First-principles data

When the gas-phase ligand exchange RuF5 + AlH3 → RuHF4 + AlH2F is calculated with ωB97M-V//ωB97X-D3(BJ), the ratio of the Eckart tunneling-corrected to the uncorrected rate constant for the highest TS at 100 °C is 1, the ratio of the Eckart tunneling-corrected to the uncorrected rate constant for the highest TS at 200 °C is 1, the ratio of the Eckart tunneling-corrected to the uncorrected rate constant for the highest TS at 300 °C is 1 and the ratio of the Eckart tunneling-corrected to the uncorrected rate constant for the highest TS at 400 °C is 1.
We ran r2SCAN+rVV10 on HCOOH adsorbed on the clean β-Ga2O3(010) surface (coverage 0.73 per nm², reacted: split into CHO2 (on Ga) and H (on O), 1 O-H bond opened) (remark: the surface is metastable, as it has a lower form; other products may be lower) and found that its reactive adsorption energy E_ads vs. gas-phase adsorbate (more negative = stronger binding) is -3.35 eV.